Calculated properties

Hf3Ti2In (Cmmm)
functional: r²SCAN
atomic volume: 20.4 Å^3/atom

rhombohedral SnGe3S6SeTe (R3m)
functional: GGA-PBEsol
atomic volume: 21.3 Å^3/atom

rhombohedral ZrTi3V6Ir2 (R3m)
functional: GGA-PBEsol
atomic volume: 14.9 Å^3/atom

Zr2TiSnS2Se6 (P1)
functional: HSE06+D3(BJ)
atomic volume: 22.8 Å^3/atom

NbMoN2 (P-31m)
functional: PET-MAD-S 1.6 (machine-learned potential)
atomic volume: 10.4 Å^3/atom

monoclinic Pd3Cu2 (C2/m)
functional: PET-OMat-S (machine-learned potential)
atomic volume: 14.1 Å^3/atom

monoclinic SrCa5S6 (C2/m)
functional: HSE
atomic volume: 23.9 Å^3/atom

trigonal Pb2SnSTe2 (P-3m1)
functional: SevenNet-l3i5 (machine-learned potential)
atomic volume: 31.7 Å^3/atom

tetragonal HfZrSiGeO8 (I-4m2)
functional: HSE
atomic volume: 11.2 Å^3/atom

tetragonal ScAlV2O8 (I-4m2)
functional: TM
atomic volume: 11.0 Å^3/atom

monoclinic Sr2Cu2Zn (C2/m)
functional: MACE-MPA-0 (machine-learned potential)
atomic volume: 25.5 Å^3/atom

tetragonal Ag3Hg2In3Te8 (P-4)
functional: GGA-PBEsol
atomic volume: 33.4 Å^3/atom

monoclinic HgZn4S3Te2 (Cm)
functional: Stillinger-Weber (force field)
atomic volume: 24.1 Å^3/atom

orthorhombic Zr4Pd2Bi5Sb (Fmm2)
functional: GGA-PBEsol
atomic volume: 23.2 Å^3/atom

tetragonal ordered YTe0.5Se0.5 (P4mm)
functional: LDA+SOC
atomic volume: 25.0 Å^3/atom

orthorhombic Nb2CoSi2 (Immm)
functional: GGA-PBEsol
remark: doubtful: it relaxed to a cell whose proportions differ from the given one's by over 8%
atomic volume: 13.9 Å^3/atom